glassy InGaZnO4, Zn atom (bonded to 4 O; 3.51 Å from the defect) at an O vacancy holding two H (charge 0; as two H on metals; the missing O was bonded to 2 Ga and 1 Zn; nearest metals Ga at 1.9 Å, Zn at 2.1 Å, Ga at 2.5 Å, Ga at 3.1 Å and Zn at 3.4 Å) / LAK on r2SCAN geometries (remark: such values missed their lab check; a learned potential made the glass) / ⁶⁷Zn C_Q -19.0 MHz